DFT results

| compound | symmetry | system | method | remark | result | experiment |
|---|---|---|---|---|---|---|
| AgGaS2 | R3m | - | GGA-PBE | - | crystal density 5.121 g/cm³; nearest-neighbor distance averaged over all atoms 2.456 Å; unit-cell edge length a 3.618 Å; lattice constant c 20.74 Å; avg. NN distance at the Ag site (5 neighbors) 2.775 Å | AgGaS2 (I-42d): density = 4.69 g/cm³ (single crystal, 298 K, X-ray diffraction) |
| SrPbTi2O6 | Pmm2 | - | GGA-PBE | - | computed lowest direct band-gap energy E_dir 2.153 eV | - |
| Al2S2Se | P-3m1 | - | HSE03 | - | computed lowest direct band-gap energy E_dir 1.174 eV | - |
| V2NbCN2 | Pm | - | GGA-PBEsol | - | E_f -0.86 eV per atom | - |
| Fe4ZrSr | F-43m | spin-restricted | GGA-PBE | - | unit-cell edge length a 7.129 Å; crystal density 7.373 g/cm³; nearest-neighbor distance averaged over all atoms 2.640 Å | - |
| MoWTe4 | P-6m2 | - | rev-vdW-DF2 | - | average volume per atom 25.7 Å^3/atom | - |
| hexagonal close-packed iridium | - | at p = 5 GPa | PET-OMat-S (machine-learned potential) | without LO-TO splitting | top zone-centre optical mode 207 cm-1 | - |
| RuO4 | P-43n | at 1 GPa | r2SCAN+D3(BJ) | - | electron effective mass m* 2.12 mₑ | - |
| TiTaRu2 | P4/mmm | -0.5% uniaxial strain along [001] | SevenNet-l3i5 (machine-learned potential) | - | E_strain 0.105 meV/atom; uniaxial stress σ (positive in tension) -0.462 GPa | - |
| Sn2Ge7Si | R3m | - | GGA-PBE | - | unit-cell edge length a 4.184 Å; lattice constant c 51.22 Å; crystal density 4.965 g/cm³; nearest-neighbor distance averaged over all atoms 2.507 Å | - |
| SnSi3C4 | P-43m | at p = 8 GPa | GGA-PBEsol | - | average volume per atom 11.1 Å^3/atom | - |
| AlHf | Pmma | - | MACE-MPA-0 (machine-learned potential) | - | energy relative to the P-6m2 ordering -108.3 meV/atom | - |
| delta-niobium nitride | - | at p = 4 GPa | rVV10 | - | mean density of states in a window of roughly ±0.2 eV centred on EF 0.474 states/eV per atom; average Fermi velocity 8.183 10⁵ m/s | - |
| CsPt2Se3 | R-3m | - | DFT-LDA | - | computed electronic band gap 0.92 eV | - |
| NaLiSnMoO6 | R3 | - | DFT-LDA | - | computed electronic band gap 2.27 eV | - |
| Mg3O2S | P-3m1 | - | GGA-PBE | doubtful | mh* (harmonic average over directions) 0.493 mₑ | - |
| Cu2InGaSe4 | I-4 | -1.5% biaxial strain in the (100) plane | CHGNet 0.3.0 (machine-learned potential) | - | E_strain 0.938 meV/atom; avg. in-plane stress (+ = tension) -0.426 GPa | - |
| BiSb3Se4Te2 | Pm | - | PBE+D3(BJ) | - | unit-cell edge length a 7.179 Å; unit-cell parameter b 4.135 Å; lattice constant c 9.863 Å; crystal density 6.694 g/cm³; nearest-neighbor distance averaged over all atoms 2.855 Å; β (conventional cell) 104.0 degrees | - |
| cubic perovskite potassium niobate | - | (001)-plane biaxial strain: +3% | GGA-PBE | - | E_strain 27.30 meV/atom; avg. in-plane stress (+ = tension) 10.72 GPa | - |
| Ga2PN | P-4m2 | - | GGA-PBE | - | average volume per atom 16.0 Å^3/atom | - |
| Ti3HfO8 | C222 | uniaxial strain ∥ [100]: +2.25%, transverse dimensions constant | DFT-LDA | - | computed lowest direct band-gap energy E_dir 2.166 eV | - |
| In2ScYN4 | R-3m | uniaxial [11-20] strain of -4.5% | r²SCAN | - | average volume per atom 12.5 Å^3/atom | - |
| NiV2Na3O6 | P-1 | - | PBE+U | - | magnetization M 0.00 μB/atom | - |
| MoW2HfN4 | P-6m2 | - | GGA-PBE | - | mean density of states in a window of roughly ±0.2 eV centred on EF 0.390 states/eV per atom | - |